Simulation summary

According to PET-MAD-S 1.6 (machine-learned potential), Li4Na2PSb (space group Pmm2, orthorhombic) has a lowest optical phonon at the zone centre (negative if imaginary) of 90.24 cm⁻¹.